DFT results

According to DFT-r2SCAN, monoclinic Hf3TiC2N2 in No. 12 has a cell parameter a of 5.541 Å, a unit-cell edge length b of 3.199 Å and a unit-cell parameter c of 20.90 Å.
According to AM05, the Hf_Mo defect (site 1 of 2) in trigonal MoN in No. 159 (1/24 substitution) (remark: doubtful: it includes the strain energy of another functional's geometry) has a substitutional energy of -1.87 eV.
At the DFT-HSE06 level, the neutral Te_Ti defect in cubic Ti3Te in No. 223 (32-atom cell, Ti-rich growth conditions) (remark: doubtful: it includes the strain energy of another functional's geometry) shows a formation energy of 1.32 eV.
According to DFT-PBEsol, CaC6 in P63/mmc has an elastic stiffness coefficient c33 of 128.9 GPa, an elastic stiffness coefficient c44 of 19.94 GPa and a Poisson's ratio ν_H in the Hill approximation of 0.235.
At the DFT-HSE06 level, tetragonal TaWSi4 (110) in No. 123 (d_slab = 9.1 Å) (remark: doubtful: it includes the strain energy of another functional's geometry) shows a surface energy per unit area of 2.56 J/m².
At the DFT (LDA) level, a two-dimensional (2D) nanosheet of orthorhombic GaSF in No. 58 (number of layers: 3) shows an EA of 5.41 eV.
At the PBEsol+DMFT level, a thin (10-10)-oriented layer of TaCrGe (approximately 12 Å thick, indexed in the ordered unit cell, with W on the outermost Ta sites) shows a largest local d moment surviving at long times in the paramagnet of 2.532 Bohr magnetons and a maximum instantaneous local moment of a d shell of 3.077 Bohr magnetons.
At the DFT-PBEsol level, the neutral Vac_V defect in tetragonal Ag2AuVS4 in No. 121 (32 atoms/cell) shows a mean density of states in a window of roughly ±0.4 eV centred on E_F of 0.509 states/eV per atom.